First-principles data

formula, space group, case, functional, result
AgCuCl6, "R-3, No. 148", -, GGA-PBEsol, formation energy per atom -0.25 eV per atom
Pt2Cu3, "I4/mmm, No. 139", -, r²SCAN, DOS within ~0.2 eV of E_F 0.461 states/eV per atom; G_H 61.03 GPa; polycrystalline Young's modulus (Hill) 166.3 GPa; elastic stiffness c11 299.9 GPa; elastic stiffness c12 143.0 GPa; elastic stiffness c13 189.2 GPa
Cr3GaC2, "P63/mmc, No. 194", "+1% uniaxial strain along [11-20], other dimensions held", r²SCAN, DOS within ~0.4 eV of E_F 0.601 states/eV per atom; electron spin polarization in an energy window around E_F 45.03 %; maximum local spin moment 1.969 μ_B
ordered Mg0.5Cd0.5Te, "P4/mmm, No. 123", -, r²SCAN, cell volume per atom 27.4 Å^3/atom
Sc5In2N7, "C2/m, No. 12", C2/m order with 48% unlike pairs, r²SCAN, energy per atom referenced to the C2/m-ordered phase with 38% unlike pairs 6.047 meV atom⁻¹
chalcopyrite AgAlTe2, -, "+3% biaxial strain in the (100) plane, other dimensions held", GGA-PBEsol, hole effective mass (harmonic mean over directions) 0.216 mₑ; elastic strain energy 16.18 meV atom⁻¹; average in-plane stress (tensile positive) 2.826 GPa
Ba2ZrGeO6, "P4/mmm, No. 123", -, HSE, threshold energy for strong absorption (10 per micrometer) 5.782 eV; spectral reflectance at 589 nm 11.59 %; index of refraction at 589 nm 2.032; imaginary part of the refractive index at 589 nm 0.000; index of refraction at 193 nm 2.675; imaginary part of the refractive index at 193 nm 0.510
NaLaSn2O6, "P4/mmm, No. 123", -, MACE-MPA-0 (machine-learned potential), elastic stiffness c44 61.91 GPa; Poisson's ratio from the Hill-averaged bulk and shear moduli 0.290; longitudinal sound velocity v_l (polycrystalline) 6.471 km/s; polycrystalline shear wave velocity 3.522 km/s; Θ_D (elastic) 490.1 K